First-principles data

Mo atom occupying an Ti site in amorphous TiN, mean over sites by r2SCAN (remark: not checked against measurements; a learned potential made the glass) → substitutional formation energy referenced to bulk Mo and bulk Ti 2.46 eV
α-LiBi by r2SCAN (remark: not checked against measurements) → Li-s fraction of the projected DOS at the Fermi energy 2 %, Li p-orbital share of the PDOS at EF 3 %, Bi-s fraction of the projected DOS at the Fermi energy 5 %, Bi p-orbital share of the PDOS at EF 89 %, percentage Bi d character of the projected density of states at the Fermi level 1 %
amorphous indium gallium zinc oxide with an atomic ratio of In:Ga:Zn = 10:1:1, O atom (of a hydroxyl; neighbours In at 2.15 Å (which has 6 O), In at 2.27 Å (5 O), In at 2.48 Å (6 O); H at 0.969 Å; 0.97 Å from the defect) at interstitial H (charge -1; as a hydroxyl; nearest metals In at 2.6 Å, Ga at 2.7 Å, In at 2.7 Å, In at 2.7 Å and In at 2.8 Å) by LAK ΔSCF on r2SCAN geometries (remark: a learned potential made the glass; it may ionize in a larger cell; metals trap two of the electrons, and in HSE06 such forms are almost never as stable as charge +1; without the cell's charged background, about 0.2 eV higher per unit of positive charge) → O 1s binding energy relative to the average for oxygen in the defect-free film 1.87 eV
gas-phase reaction Al(C2H5)F2 → AlF2 + C2H5 by a collision-limit estimate on ωB97M-V//PBE0-D3(BJ) with Lindemann falloff (remark: not checked against measurements) → log10(k_max / s⁻¹) at 300 °C in 100 Pa N₂, with k_max an upper bound on the rate constant -11.8
rhombohedral YOF, interstitial zinc (Znᵢ) by HSE06 (remark: a lower state may be missing; the host's gap may be too narrow; this method missed its lab check) → E(2+/0) - E_VBM 4.61 eV, E_CBM - E(2+/0) 2.02 eV
amorphous SiO2 with 4.1 OH per nm², reaction [CH3O3S]* + Mo(CO)6 → [CH3O3S]Mo(CO)5* + CO at a full inhibitor layer of methanesulfonic acid (bound by MeSO3H + OH* → CH3SO3* + H2O; 3.4 per nm²), less one molecule per cell,, 1.45 nm² cell, gas at 10 Pa by transition-state theory on rev-vdW-DF2//r2SCAN+rVV10 (remark: not checked against measurements; one patch of a glass that a learned potential made; the slab has a lower form; with estimated vibrations) → log10(r_net / s⁻¹) per site at 150 °C, competing reactions neglected -10.5, log10(r_net / s⁻¹) per site at 250 °C, competing reactions neglected -8.3, log10(r_net / s⁻¹) per site at 350 °C, competing reactions neglected -6.9
YGe₃ (Cmcm), r2SCAN structure, axes c < a < b by r2SCAN+SOC + Boltzmann transport with a constant mean free path (remark: the same calculation in r2SCAN missed its lab check; so anisotropic that a polycrystal's value can lie far from the mean) → single-band carrier concentration at 295 K from the absolute value of the mean RH 17.7 ×10²² cm⁻³, Hall mobility at 295 K divided by the mean free path in nm 0.216 cm²/Vs
monoclinic ZrO2 (P21/c), Re on Zr's site, net spin 0 μB at charge +3 and 1 μB at charge +2 by r2SCAN (remark: such energies were too low in their lab check) → vertical emission energy for radiative capture of an electron by the defect in charge state +3 2.40 eV, vertical electron photoionization energy of the defect in charge state +2 3.96 eV